Computed values

Within DD-PBE0 on HSE06 geometries, Ru on Al's site in α-Al2O3 (R-3c) (charge +2, spin 3/2, about C3 symmetry, nucleus: Al with 6 O at 1.84 to 1.96 Å, 3.33 Å from the atom with the most spin, mean of 3 alike) is found to have a quadrupole coupling eQVzz/h of ²⁷Al of -2.37 MHz and a net spin on the atom (in its Voronoi cell) of 0.004 electrons.
Within PBEsol on HSE06 geometries, a lanthanum–chlorine defect pair (La_{Zr}–Cl_{O}) in monoclinic ZrO₂ (charge +1, spin 1/2, on the O site with 3 Zr at a mean 2.09 Å, about C1 symmetry, nucleus: Zr with 6 O at 2.03 to 2.32 Å and 1 Cl at 2.49 Å, 2.32 Å from the atom with the most spin) (remark: this charge is never the stable one) is found to have a quadrupole coupling eQVzz/h of ⁹¹Zr of 59.7 MHz and a net spin on the atom (in its Voronoi cell) of -0.006 electrons.
Within r2SCAN ΔSCF on r2SCAN+rVV10 geometries, an In atom (in CH3In; bonded to C, and to Cl and Si of the surface) of reacted InMe3 (split into CH3ClIn (with Cl from the slab, on Si) and C2H6 (with no bond to the surface)) on (100)-oriented Si₀.₅Ge₀.₅ in the 2×1 dimer reconstruction with one chemisorbed Cl at every dimer atom (adsorbed at a surface density of 0.82 × 10¹⁴ per cm²) (remark: not checked against measurements; one random arrangement of the alloy; other products may be lower) is found to have a core-level In 3d5/2 binding-energy shift (relative to In bonded to 3 C in gaseous InMe3) of -0.23 eV, an initial-state part of the In 3d5/2 shift (relative to In bonded to 3 C in gaseous InMe3) of 1.79 eV and a final-state (screening) part of the In 3d5/2 shift (relative to In bonded to 3 C in gaseous InMe3) of -2.02 eV.
Within DFT-PBEsol, Ruddlesden-Popper Sr5Ti4O13 with 4 Ca for Sr in 2 formula units (lowest arrangement found, stress-free, space group C2221, the ideal Ruddlesden-Popper cell's axes a ≤ b, single domain at 0 K and fixed strain) (remark: the same calculation in r2SCAN+rVV10 missed its lab check; a very soft mode makes the permittivity uncertain along one axis; functionals disagree over twofold along one direction) is found to have a lowest principal static permittivity of 53.7, a middle principal static permittivity of 540 and a highest principal static permittivity of 810.
Within optB88-vdW//rev-vdW-DF2, Mo(C₆H₆)₂ on Si-terminated tetragonal MoSi₂(112) (remark: the same calculation in rev-vdW-DF2 missed its lab check on binding energies) is found to have a harmonic free energy of adsorption at 10 Pa (200 °C) of 0.19 eV.
Within PBE0-D3(BJ)//ωB97X-D3(BJ), the gas-phase protolysis ScCp2Cl + HI → ScCpClI + CpH (remark: the same calculation in ωB97M-V missed its lab check on transition metals' reaction enthalpies) is found to have a reaction enthalpy at 298 K of 4.8 kJ/mol.
A copper–zinc defect pair (Cuᵢ–Zn_{Si}) in diamond cubic Si (spin-polarized, total moment 1 μB at charge state 0 and 0 μB at charge state -1) was studied in HISS (remark: such values missed their lab check), where its emission width at 0 K (electron capture at charge 0) equals 0.14 eV and its emission width at 0 K (hole capture at charge -1) equals 0.12 eV.
CH₂CHNCH₂ on the Al-terminated (101̄1) surface of Ni₂Al₃ was studied in rev-vdW-DF2 (remark: this method missed its lab check), where its adsorption energy (negative if bound) equals -3.23 eV and its formation energy (against CH4(g), NH3(g) and H2(g)) equals 1.78 eV.
the aqueous oxidation of the Si-Ge bond of SiH2-Ge on an edge of a ten-atom cage cut from silicon and capped with H, as on a (100) face, with Si elsewhere (a cluster model of SiGe) by H2O2 (stepwise oxidative pathway, 1 M etchant, 3 added explicit waters) was studied in ωB97M-V/SMD//B3LYP-D4 (remark: this method missed its lab check; in ωB97M-V/SMD it lies below a neighboring minimum, so is no barrier from that side), where its Gibbs energy of the first transition state relative to the separated reactants (Si-O forms and 2 H transfers, 25 °C) equals 96.4 kJ/mol.
the reaction CoCp(CO)2* → Co(CO)2* + (Cp)* on Si-terminated CoSi2(111) precovered with 16.1 Si per nm² (1.49 nm² of surface per periodic cell) was studied in rev-vdW-DF2 (remark: DFT didn't follow the whole path), where its Co-C distance in the transition state (breaking bond) equals 1.99 Å, its magnitude of the transition state's imaginary frequency (rigid slab) equals 81 cm-1, its net Bader charge on the adsorbate in the transition state equals -1.04 e and its zero-point correction to the forward barrier equals -0.06 eV.
Within PBE0-D4//rev-vdW-DF2, the sublimation 1/2 Ti2(C11H17)2F6(s) → TiC11F3H17(g) (C11H17 has SMILES CCc1c(C)c(C)[c-](C)c1C) (molecular crystal, space group P21/c, 8 formula units per primitive cell) (remark: the same calculation in rev-vdW-DF2 missed its lab check on differences between like compounds) is found to have a static sublimation energy (no vibrations) of 91.5 kJ/mol and a sublimation enthalpy at 298 K (estimated as the static energy minus 2RT) of 86.5 kJ/mol.
Within r2SCAN with HSE06 band edges, a rhodium atom occupying an aluminum lattice site (Rh_{Al}) in ordered In₀.₅Al₀.₅P (P4̄m2) is found to have a lowest stable charge of -2 e.
Interstitial Mo in rutile GeO2 (P42/mnm) was studied in DD-RSH-CAM (remark: a lower state may be missing; less sure for a partly filled d or f shell; an unsure finite-size correction; the host's gap may be too wide; this method missed its lab check), where its transition level above valence band (+6/+5) equals 1.02 eV and its transition level below conduction band (+6/+5) equals 4.17 eV.
An O atom (bonded to 3 Hf at 2.01 to 2.07 Å; 2.4 Å from the defect's centre; 1.2 Å into the amorphous HfO2 from the SiO2/HfO2 interface nearest the channel's lower face) at interstitial H (charge -1; 0.3 Å into the amorphous HfO2 from the SiO2/HfO2 interface nearest the channel's lower face) in a stack of HfO₂ on SiO₂/Si(110) was studied in PBEsol ΔSCF on HSE06 geometries (remark: atoms' shifts narrowly missed their lab check; one small model of the interface), where its core-level O 1s binding-energy shift (relative to the same atom without the defect) equals -0.34 eV, its initial-state part of the O 1s shift (relative to the same atom without the defect) equals -0.36 eV and its final-state (screening) part of the O 1s shift (relative to the same atom without the defect) equals 0.02 eV.
Within HSE06 on r2SCAN geometries, P-4m2 GaAlAs₂ doped with 1.4×10²¹ cm⁻³ Zn (12.5% of the Al sites) (non-SOC calculation, ordered alloy host at its undoped r2SCAN lattice constants, periodic neutral impurity array) (remark: not checked against measurements) is found to have a dopant scattering potential for holes (rms matrix element times cell volume, between states 0.78 Å⁻¹ apart and 0.23 eV from the band edge) of 80 eV Å³.
A Si atom (bonded to 2 Si at 2.33 to 2.34 Å and 1 Ge at 2.38 Å; 0.0 Å from the defect's centre; 0.7 Å into the Si0.5Ge0.5 from the interface) at a Si dangling bond (backed by two Si and one Ge, a model of the Pb1 centre) (charge -1; 0.7 Å into the Si0.5Ge0.5 from the interface) in a stack of SiO₂/Si₀.₅Ge₀.₅(001) strained to Si was studied in r2SCAN ΔSCF on HSE06 geometries (remark: atoms' shifts narrowly missed their lab check; one small model of the interface; the alloy is an ordered stand-in; the frozen core made Si's shifts 12% too large in test molecules), where its core-level Si 2p binding-energy shift (relative to the mean line inside the Si0.5Ge0.5 without the defect) equals -1.60 eV.
A surface Co atom (bonded to 9 Co, and to C and O of the adsorbate; level with the adsorbate-free surface's top heavy atom) beside intact adsorbed CF3COOH on bare Co(0001) slab (adsorbed at a surface density of 1.19 × 10¹⁴ per cm²) was studied in RPBE ΔSCF on r2SCAN+rVV10 geometries (remark: its lab check passed, but had no case like this; about the mean of a spin-split line), where its core-level Co 2p3/2 binding-energy shift (relative to the substrate's own line) equals 0.01 eV.
Within r2SCAN on HSE06 geometries, a zinc atom occupying a silicon lattice site (Zn_{Si}) in 3C-SiC (3C polytype, charge +1, spin 3/2, about Td symmetry, nucleus: C with 4 Si at 1.88 to 1.89 Å, 6.02 Å from the atom with the most spin, mean of 12 alike) (remark: in a test radical the isotropic part was over 25% off the all-electron value) is found to have an isotropic ¹³C hyperfine coupling a of 0.81 MHz and an axial ¹³C hyperfine coupling b (A∥ = a + 2b) of 0.52 MHz.
Within HSE06 on r2SCAN geometries, SiC (polytype 3C, space group F-43m, dopant Be, C-site dopant occupancy 3.12%, concentration 1.5×10²¹ cm⁻³) (ordered neutral dopants, r2SCAN lattice parameters of the pristine host, site symmetry -42m, spin-orbit coupling neglected) (remark: not checked against measurements) is found to have a calculated band gap of the undoped host of 2.223 eV.
Within DFT-r2SCAN, AlAs (F-43m) at a substitutional Se doping level of 6.8×10²⁰ cm⁻³ (As-site dopant fraction x = 3.12%) (periodically doped with neutral impurities, r2SCAN cell parameters from before doping) (remark: the same calculation in HSE06 missed its lab check) is found to have a change from spin-orbit coupling in the optical effective mass (undoped host with as many electrons in rigid bands) of 0.0 %.
The reaction 1/2 F2(g) → F(surface) on F adsorbed on clean Pd(111), coverage 1.3 nm⁻² (simulation cell with a 0.79 nm² cross-section parallel to the surface) was studied in rev-vdW-DF2//r2SCAN+rVV10 (remark: r2SCAN+rVV10 missed its lab check; its electronic state is in doubt; r2SCAN+rVV10's magnetism here may be an artefact), where its mean reaction energy (from zero up to this coverage) equals -2.16 eV.
Within r2SCAN+rVV10, a wurtzite Al₀.₆₇Sc₀.₃₃N(0001) thin-film capacitor with its top and bottom Pt(111) electrodes shorted together (8 cation planes thick, ordered alloy with zigzag chains of the rarer cation, fcc Pt strained to fit the film, abrupt single-domain model, with Ru in place of the metal of the electrode's first plane at its top interface, at the top electrode) (remark: this method missed its lab check; an electrode reconstructed; includes any change in the interface's bonding) is found to have a change in the electron barrier on polarization switching (pointing away from the electrode minus toward it) of -0.23 eV and an effective screening length of -0.009 Å.
An O atom (neighbours Ga at 1.85 Å (which has 5 O), In at 2.11 Å (6 O), In at 2.21 Å (7 O), In at 2.26 Å (5 O)) in a-In-Ga-O (cation ratio In:Ga = 3:1) (no defects, quench #8) was studied in HSE06 ΔSCF on r2SCAN geometries (remark: not checked against measurements; a learned potential made the glass), where its core-level O 1s binding-energy shift (relative to its element's mean in the defect-free film) equals 0.28 eV.
Within r2SCAN + Landauer transport, titanium replacing aluminum at a Σ9 (221)/[11̄0] symmetrical tilt grain boundary in RuAl with the CsCl structure (areal solute density 1.25 atoms/nm²) (remark: this method missed its lab check on pure metals' clean boundaries; the solute hardly binds there; the solute's site lies off the boundary plane; may not be converged) is found to have a specific resistance added to the clean boundary's of 0.084 fΩ m², a specific resistance of 0.934 fΩ m², a mean electron reflection probability of 56.3 % and a Landauer conductance per area of 0.6025 ×10¹⁵ S/m².